Calculated properties

formula & symmetry & case & functional & remark & result \\
\hline
SF$_{4}$ adsorbed on the clean α-Al$_{2}$O$_{3}$(0001) surface & - & coverage 0.73 per nm², reacted: split into SF3 (on O) and F (on Al), 1 S-F bond opened & HSE06-D3//r²SCAN+rVV10 & not checked against measurements; other products may be lower & ΔE$_{ads}$, reactive, from the gas phase (exothermic < 0) -1.94 eV \\
Y–Ru pair (neutral atoms, isolated) & - & lowest state identified, atoms colliding head-on, vs. initial relative kinetic energy & scalar-relativistic LDA & not checked against measurements & minimum internuclear distance at a collision energy of 1000 eV 0.664 Å; minimum internuclear distance at a collision energy of 3000 eV 0.4718 Å \\
Ge-substituted InAs (F-43m, 1.56% Ge occupancy on the As site, 2.8×10²⁰ cm⁻³) & - & periodic impurities in the neutral charge state, lattice vectors from r2SCAN+rVV10 before doping & r²SCAN & not checked against measurements & direction-averaged linear strain of the lattice at zero stress 0.008 %; relative change in lattice parameter per unit dopant concentration 0.30 Å3; calculated band gap change due to dopant-induced lattice strain alone -0.001 eV \\
Ir(111): cyclo[C(CHC)CHCHCHCH]* → cyclo[C(CHC)CCHCHCH]* + H* & - & - & harmonic transition-state theory on RPBE//rev-vdW-DF2 & - & log10 of the forward rate constant in s⁻¹ at 200 °C 1.9; log10 of the forward rate constant in s⁻¹ at 300 °C 3.9; log10 of the forward rate constant in s⁻¹ at 400 °C 5.3; base-10 logarithm of the per-site reverse rate constant in s⁻¹ at 300 °C and unit coverages 7.8 \\
adsorbate-free Cu(111) & - & N atom (bonded to 3 C, and to Cu of the surface) of intact adsorbed NMe3, coverage = 1.14/nm2 & RPBE ΔSCF on r²SCAN+rVV10 geometries & not checked against measurements & core-level N 1s binding-energy shift (relative to N bonded to 3 C in gaseous NMe3, after adding the adsorbate-free surface's work function) -0.12 eV \\
gas-phase dissociation Y(vinyl)Cl2⁺ (rearranged) → Y(vinyl)Cl + Cl⁺ & - & - & ωB97M-V//ωB97X-D3(BJ) & not checked against measurements & ΔE$_{diss}$(0 K) 9.66 eV \\
clean ruthenium (0001) surface & - & reaction HfCp(NMe2)3 → C11H22HfN3* + H* (by C-H scission; HfCp(NMe2)3 = (cyclopentadienyl)tris(dimethylamido)hafnium) at a full inhibitor layer of acetic acid (bound by AcOH → C2H3O2* + ½ H2; 7.6 per nm²), less one molecule per cell,, cell footprint 1.57 nm², gas pressure set to 10 Pa & transition-state theory on rev-vdW-DF2//r²SCAN+rVV10 & not checked against measurements; a product has no bond to the surface, and might desorb; with estimated vibrations & log10(k$_{rev}$/s⁻¹) at 250 °C 8.4 \\
gaseous InMe(NiPr2) & - & name: (diisopropylamido)(methyl)indium & ωB97M-V without VV10//ωB97X-D3(BJ) & not checked against measurements & α$_{iso}$ (static, electronic) 21.5 Å3 \\
(110)-oriented silicon with hydrogen surface termination outside the reaction site & - & band of the Si-H stretch of SiH bonded to Ge and two Si (one mode per cell) at the reacting site before the step Cl* + H* → HCl(g) (at two bonded surface atoms (Ge-Cl and Ge-H)), cell covering 1.3 square nanometres & rev-vdW-DF2 & - & bond length averaged over the stretching bonds 1.505 Å \\
dissociative electron attachment to gas-phase PO$_{2}$F yielding F⁻ and PO$_{2}$ & - & - & CCSD(T)//ωB97X-D3(BJ) & not checked against measurements & thermodynamic threshold energy at 0 K 1.80 eV \\
CaPt$_{2}$Ge$_{2}$ & P4/nmm & - & RPBE & the lattice has imaginary phonons at 295 K in one or more functionals & cell parameter a 4.3862 Å; lattice constant c 10.3048 Å \\
gas-phase dissociative ionization e⁻ + Ru(allyl)2(CO)2 → Ru(allyl)2(CO) + CO⁺ + 2 e⁻ & - & - & r²SCAN-D4//ωB97X-D3(BJ) & not checked against measurements & thermodynamic threshold energy at 0 K 15.53 eV \\